B3LYP-D4/C-PCM gives the third reaction intermediate for HF₂⁻-induced rupture of the W-O bond in a WO₂(OH)-OWO₂OH cluster representing WO₃, in aqueous solution (4 further explicit waters, etchant at 1 mol/L, a path on which the metal first binds the new group; at this point: with the bond whole and a new group other than water on the metal) a d(W–O) for the bond to the leaving group of 2.307 Å.